HISS gives a Ti-on-Hf substitution in monoclinic HfO2 [P2_1/c] (net spin 0 μB at charge 0 and 1 μB at charge -1) (remark: the host also self-traps holes; such values missed their lab check) an emission width at 0 K (hole capture at charge -1) of 0.59 eV. HISS gives C on Si's site next to a vacancy of Si in diamond cubic Si [Fd-3m] (net spin 0 μB at charge 0 and 1 μB at charge -1) (remark: the spin is unsure; may be a broken-symmetry spin state; such values missed their lab check) an emission width at 0 K (electron capture at charge 0) of 0.18 eV and an emission width at 0 K (hole capture at charge -1) of 0.18 eV.